Simulation summary

Within HSE06 hybrid DFT, YGeAsO6 in P312 is found to have a net moment of 0.00 μB per atom.
Within r2SCAN meta-GGA, La$_{2}$Sc$_{2}$O$_{5}$ in Imma is found to have a net moment of 0.00 μB per atom.
Within r2SCAN meta-GGA, Sc5Co2 in C2/c is found to have a net moment of 0.00 μB per atom.
Within r2SCANh, ilmenite cadmium titanate in R-3 is found to have a net moment of 0.00 μB per atom.
LiNdTe$_{5}$Se in Pmmn was studied in vdW-DF3-opt2 (remark: 4f moments left out), where its net moment equals 0.00 μB per atom.
Ta$_{2}$CP in P6$_{3}$/mmc was studied in r2SCAN meta-GGA, where its net moment equals 0.00 μB per atom.
CaGdCo$_{4}$As$_{4}$ in P4/mmm was studied in r2SCAN meta-GGA (remark: the magnetic order is undecided), where its net moment equals 1.06 μB per atom.
Within r2SCAN+U, manganese orthogermanate (Mn$_{2}$GeO$_{4}$) in Pbam is found to have a net moment of 0.00 μB per atom.